Hf2Cr3Ir (space group P63/mmc), neutral Hf vacancy, 36-atom cell, from the pure elements; hybrid DFT (HSE06) (remark: doubtful: it includes the strain energy of another functional's geometry); formation enthalpy: 4.3 eV
As₄La₈PSe₃ (space group R3̄m, #166), neutral V_As (site 2 of 2), 32-atom cell, μi = μi(pure element); MACE-MPA-0 (machine-learned potential); formation enthalpy: 4.0 eV
InLa₇ (space group Fm3̄m, #225), neutral V_In, supercell size: 32 atoms, chemical potential limit: La-rich; DFT (r2SCAN) (remark: doubtful); formation enthalpy: 0.9 eV
SrPd2Ga (space group R-3m), neutral Ga vacancy (site 1 of 2), 48-atom cell, from the pure elements; DFT (r2SCAN); formation enthalpy: 2.1 eV
GaIn₂Se₃ (space group C2/m, #12), neutral V_In (next to 1 In and 3 Se), 36-atom cell, μi = μi(pure element); rVV10; formation enthalpy: 2.8 eV
AlLuSi (space group Cmcm, #63), neutral V_Si, 36-atom cell, μi = μi(pure element); hybrid DFT (HSE06) (remark: doubtful: it includes the strain energy of another functional's geometry); formation enthalpy: 1.5 eV
Cd4HgZnTe6 (space group Cm), neutral Zn-on-Cd antisite (site 2 of 4), 36-atom cell, from the pure elements; r2SCAN+D3(BJ)-ATM; formation enthalpy: 0.1 eV
Fe₂Hf₃Si₄ (space group C2/m, #12), neutral Fe_Si (next to 1 Fe and 2 Si), 36-atom cell, μi = μi(pure element); DFT-PBEsol; formation enthalpy: 1.0 eV
Pt₂SrZr₂ (space group I4/mmm, #139), neutral Srᵢ, 25-atom cell, μi = μi(pure element); DFT (r2SCAN); formation enthalpy: 3.7 eV
CuSbF6 (space group Fm-3m), neutral F vacancy, 32-atom cell, from the pure elements; SevenNet-l3i5 (machine-learned potential); formation enthalpy: 2.6 eV
Au₁₃Pt₂ (space group P1̄, #2), neutral V_Pt, supercell size: 30 atoms, chemical potential limit: Au-rich; DFT-PBEsol; formation enthalpy: 0.7 eV
CrF₆Tl (space group R3̄, #148), neutral Xeᵢ, 32-atom cell, μi = μi(pure element); DFT (r2SCAN); formation enthalpy: 4.0 eV
Al₂InN₇Sc₄ (space group Cm, #8), neutral V_Sc (site 2 of 4), 42-atom cell, μi = μi(pure element); r2SCAN+rVV10; formation enthalpy: 9.7 eV
CuGeRh₂ (space group Fm3̄m, #225), neutral V_Ge, 32-atom cell, μi = μi(pure element); OFR2 (remark: doubtful: it includes the strain energy of another functional's geometry); formation enthalpy: 3.4 eV
CaLa2Si2 (space group P4/mbm), neutral B interstitial, 30-atom cell, from the pure elements; r2SCAN+SOC; formation enthalpy: 1.3 eV
ordered Ta₁.₅Nb₀.₅WRu (space group Pmm2, #25), neutral V_Ta (site 2 of 3), 32-atom cell, μi = μi(pure element); SevenNet-l3i5 (machine-learned potential); formation enthalpy: 2.6 eV
IrRhCuSi (space group F-43m), neutral Cu-on-Rh antisite, 32-atom cell, from the pure elements; SCAN+rVV10 (remark: doubtful: it includes the strain energy of another functional's geometry); formation enthalpy: 0.9 eV
AuGaZr (space group P3m1, #156), neutral Au_Zr, 54-atom cell, μi = μi(pure element); MACE-MPA-0 (machine-learned potential); formation enthalpy: 1.8 eV
Cd₅S₆Zn (space group Pm, #6), neutral V_S (site 4 of 6), 24-atom cell, μi = μi(pure element); DFT-PBEsol; formation enthalpy: 2.9 eV
Ba₃NaO₉Ta₂ (space group P3̄m1, #164), neutral Na_Ba (site 1 of 2), 30-atom cell, μi = μi(pure element); hybrid DFT (HSE06) (remark: doubtful: it includes the strain energy of another functional's geometry); formation enthalpy: 6.0 eV
Al₃As₆In₄P (space group R3m, #160), neutral Inᵢ, 42-atom cell, μi = μi(pure element); hybrid DFT (HSE06) (remark: doubtful: it includes the strain energy of another functional's geometry); formation enthalpy: 3.7 eV
ordered Ga₀.₄Al₀.₆P₀.₂As₀.₈ (space group R3m, #160), neutral Al_P, 70-atom cell, μi = μi(pure element); PET-OMat-S (machine-learned potential); formation enthalpy: 2.7 eV
Ta2NbN3 (space group Amm2), neutral Ta-on-Nb antisite, 30-atom cell, from the pure elements; vdW-DF (remark: doubtful: it includes the strain energy of another functional's geometry); formation enthalpy: 0.0 eV
CuNi₄Zr (space group F4̄3m, #216), neutral V_Ni, 24-atom cell, μi = μi(pure element); r2SCAN+rVV10; formation enthalpy: 1.8 eV
Cl₆In₂NaSc (space group R3, #146), neutral V_In (site 1 of 2), 30-atom cell, μi = μi(pure element); r2SCAN+rVV10 (remark: doubtful); formation enthalpy: 1.8 eV
C₄MoSiW₂ (space group P3m1, #156), neutral V_C (next to 3 Mo and 1 W), 32-atom cell, μi = μi(pure element); DFT-PBEsol; formation enthalpy: 0.2 eV
ScMo5 (space group Cmmm), neutral Sc vacancy, 36-atom cell, Sc-rich; DFT (r2SCAN); formation enthalpy: 3.6 eV
PSb₃Zr₅ (space group P6₃/mcm, #193), neutral V_P, 36-atom cell, μi = μi(pure element); DFT (r2SCAN); formation enthalpy: 1.6 eV
L21 Au₂ErIn, neutral V_In, 32-atom cell, μi = μi(pure element); PET-OMat-S (machine-learned potential); formation enthalpy: 1.3 eV
H₂Hf₂Pd (space group I4/mmm, #139), neutral V_H, 25-atom cell, μi = μi(pure element); DFT (r2SCAN); formation enthalpy: 0.7 eV
La₆P₂S₃Si (space group C2/m, #12), neutral Siᵢ, 36-atom cell, μi = μi(pure element); DFT (r2SCAN); formation enthalpy: 1.6 eV
In2Ga2PAs3 (space group Pm), neutral F interstitial, 32-atom cell, from the pure elements; hybrid DFT (HSE06) (remark: doubtful: it includes the strain energy of another functional's geometry); formation enthalpy: -1.6 eV